1. wurtzite Al0.75Sc0.25N with As on 4.17% of the anion sites, stress-free, one quasi-random Al36Sc12N46As2 cell: r²SCAN+rVV10 longitudinal acoustic velocity along c (open circuit) 9.35 km s⁻¹
2. free pair of neutral silicon and iodine atoms, state: lowest found, energy reference: free atoms: scalar-relativistic LDA (remark: not checked against measurements) pair interaction energy at an interatomic distance of 0.25 Å 7852.4 eV, pair interaction energy at an interatomic distance of 0.3 Å 5236.7 eV, pair interaction energy at an interatomic distance of 0.35 Å 3612.2 eV, pair interaction energy at an interatomic distance of 0.4 Å 2542.0 eV, pair interaction energy at an interatomic distance of 0.45 Å 1840.5 eV, pair interaction energy at an interatomic distance of 0.5 Å 1370.8 eV
3. Si0.5Ge0.5(100)-(2×1), initially with one H on each dimer atom, in which 3.3 H per nm² have been swapped for Cl, 1.23 nm^2 surface supercell: r²SCAN+rVV10 (remark: one random arrangement of the alloy) mean QTAIM (Bader) atomic charge in the starting surface, surface Si subsequently bonded to 1 added Cl 0.86 e, mean Bader charge of surface Si bonded to 1 added Cl, after modification 0.85 e, pre-modification mean length of intact back-bonds to Ge and Si at surface Si sites that receive 1 added Cl 2.398 Å, mean bond length of the unbroken Si–Ge and Si–Si backbonds after surface modification (surface Si bound to 1 of the added Cl atoms) 2.400 Å
4. the aqueous oxidation of the Al-Sb bond of Al(OH)2(H2O)-SbH2 (a cluster model of AlSb) by Br2, 3 further explicit waters, etchant at 1 mol/L, one-step oxidation: ωB97M-V/C-PCM//B3LYP-D4 (remark: this method missed its lab check; the metal has fewer neighbors than in many solids, so may react far more easily than its film; the metal may hold too few waters; ωB97M-V's barriers on metals are below measured ones) ΔG‡ at 25 °C (maximum rise in G from the reactants or any prior minimum) 29.2 kJ mol⁻¹, log10 k (Eyring, per bond, k in s⁻¹, 25 °C, 1 M etchant) 7.7